formula; system; method; remark; first-neighbour distance of the Fe atom [angstrom]
an extra Fe atom in amorphous Si3N4; charge +2, mean over cells' lowest sites; r2SCAN; "this method missed its lab check; a learned potential made the glass; the guest binds to a flaw of the glass in some cells"; 1.98